First-principles data

When a Ga atom (with a share of the trapped electrons; neighbours O at 1.81 and 1.87 Å; nearest metal In at 2.80 Å; 2.3 Å from the defect) at an O vacancy holding one H (charge -1; as H on metal; the missing O was bonded to 1 In, 1 Ga and 2 Zn; nearest metals Zn at 2.0 Å, In at 2.1 Å, Zn at 2.3 Å, Ga at 2.4 Å and Zn at 2.9 Å) in amorphous In-Ga-Zn oxide (In:Ga:Zn = 5:1:6) is calculated with r2SCAN ΔSCF (remark: not checked against measurements; a learned potential made the glass; it may ionize in a larger cell; metals trap two of the electrons, and in HSE06 such forms are almost never as stable as charge +1; without the cell's charged background, about 0.2 eV higher per unit of positive charge), the Ga 2p core-level binding energy shift relative to the Ga average in the defect-free film is -0.20 eV.
When Ti at the (11-23)[1-100] symmetric tilt grain boundary in hcp Ru (substituting for Ru 1.7 Å from the boundary plane, one solute atom per 0.83 nm²) is calculated with DFT-r2SCAN (remark: this method missed its lab check), the E_seg vs. substitutional solute in bulk Ru (E_seg < 0: segregation favored) is -0.38 eV.
When the surface reaction SiCl3CH2CHCH2_ads → SiCl2CH2CHCH2_ads + Cl_ads on CoSi(100), Co/Si termination is calculated with harmonic transition-state theory on r2SCAN+rVV10//rev-vdW-DF2 (remark: the same calculation in rev-vdW-DF2 missed its lab check on barriers; an adsorbed state has a lower form, perhaps behind a barrier; DFT didn't follow the whole path; the slab's lower magnetic state isn't used), the log10(kf/s⁻¹) at 200 °C is 9.2, the log10(kf/s⁻¹) at 300 °C is 9.7 and the log10(kf/s⁻¹) at 400 °C is 10.1.
We ran LAK on r2SCAN geometries on an O atom (bonded to 2 Ga and 1 Zn; 3.89 Å from the defect) at interstitial H (charge -1; as H on metal; nearest metals In at 1.8 Å, In at 2.0 Å, Ga at 2.1 Å, In at 2.6 Å and In at 3.5 Å) in amorphous phase of In-Ga-Zn-O with 4:2:3 cation stoichiometry (remark: such values missed their lab check; a learned potential made the glass; usually not the lowest form at this charge) and found that its electric quadrupole coupling constant C_Q of the O-17 nucleus is 3.59 MHz.
We ran HSE06 on r2SCAN+rVV10 geometries on perovskite SrHfO3 with 1 Al for Hf and 1 F for O in 8 formula units (lowest arrangement found, stress-free, space group P1) (remark: not checked against measurements) and found that its computed band gap is 5.65 eV.
We ran HSE06 (relaxed in HSE06) on F on O's site in amorphous In-Ga-Zn oxide (In:Ga:Zn = 1:3:6) (at an O site originally bonded to In at 2.12 Å, Zn at 2.15 Å, In at 2.29 Å, In at 2.41 Å, Fermi level at the conduction band minimum, against ½F2 and ½O2) (remark: a learned potential made the glass; not checked against measurements; one site in one model) and found that its formation energy of the defect in the +1 charge state is -1.13 eV and its formation energy of the defect in the -1 charge state is -0.58 eV.
We ran RPA@PBEsol//r2SCAN+rVV10 on the reaction OH(surface) + HF(g) → F(surface) + H2O(g) on amorphous HfO2 with 6.7 OH per nm², after replacing 1.7 OH per nm² by F (1.20 nm² cell) (remark: not checked against measurements; one patch of a glass that a learned potential made) and found that its avg. reaction energy, zero to current coverage is -0.60 eV.
When interstitial Cu in amorphous SiO2 (charge +2 e, most stable site in each amorphous cell, cell-averaged) is calculated with DFT-r2SCAN (remark: a learned potential made the glass), the QTAIM charge of Cu is 1.27 e and the total magnetic moment is 1 μ_B.
We ran r2SCAN on r2SCAN+rVV10 geometries on 2H-MoSe2 (P63/mmc) with V on 2% of the Mo sites (3.2×10²⁰ cm⁻³) (bulk layered crystal, periodic array of neutral dopants, at the undoped r2SCAN+rVV10 lattice, no spin-orbit coupling) (remark: not checked against measurements) and found that its rigid-band EV − EF of the undoped host at the same hole density is 0.180 eV and its g(EF) of the undoped host in the rigid-band model at equal hole concentration is 2.7e+21 per eV per cm³.
When the gas-phase ion-pair formation e⁻ + Nb(OEt) → Nb⁺ + OEt⁻ + e⁻ is calculated with ωB97M-V//ωB97X-D3(BJ) (remark: not checked against measurements; an atom's spin-orbit lowering may be too small), the thermochemical reaction threshold ΔE(0 K) is 9.16 eV.
When V_AlV_Y in hexagonal Al3Y intermetallic in P63/mmc, no. 194 is calculated with RPBE (remark: the same calculation in r2SCAN missed its lab check on diffusion in compounds; a lower path may exist), the activation energy for migration within the ab plane is 2.19 eV, the Ea for diffusion in the a–b plane, formation energy included, stoichiometric material at 300 °C is 5.16 eV, the migration energy in the basal plane, referenced to the lowest-energy metastable state on the migration path is 2.10 eV, the migration barrier along c is 1.55 eV, the activation enthalpy for diffusion parallel to c, ΔHf + ΔHm, at stoichiometry and 300 °C is 4.53 eV and the diffusion barrier along [001] with the lowest metastable state along the pathway as the energy zero is 1.47 eV.
We ran DFT-r2SCAN on the H_i defect in tetragonal niobium trialuminide (Al3Nb) in I4/mmm, no. 139 (tetragonal D0_22-ordered, space group I4/mmm (No. 139)) and found that its point-defect relaxation volume from a 256-site supercell calculation is 2.1 Å³, its separation between the defect atom and its nearest Nb neighbour is 1.83 Å and its Bader charge of the H defect atom is -1.27 e.